First-principles data

[r2SCAN+rVV10] CaTe2O5 (Pbcn): computed band gap = 3.14 eV
[HSE06] Na4O3 (C2/m): computed band gap = 3.78 eV
[HSE06] ordered TlI0.5Br0.5 (P63/mmc): computed band gap = 2.48 eV
[HSE06] sodium cerate (Na2CeO3) (C2/m): computed band gap = 4.34 eV
[HSE06] Bi3LaS6 (Pmn21): computed band gap = 2.11 eV
[r2SCAN] Sc3ErO6 (R3) (remark: 4f levels left out): computed band gap = 4.91 eV
[r2SCAN+rVV10] indium tribromide (InBr3) (R-3c): computed band gap = 1.57 eV
[HSE06] Bi3Mg4Na4Sb (Pmc21): computed band gap = 0.90 eV
[HSE06] Na2HgS2 (P21/c): computed band gap = 3.07 eV
[DD-RSH-CAM with spin-orbit coupling] Ca2SBr2 (P-3m1): computed band gap = 5.82 eV
[HSE06] CsCl-type potassium hydride (Pm-3m): computed band gap = 3.21 eV
[r2SCAN] Zn2Ni3 (I4/mmm): computed band gap = 0.00 eV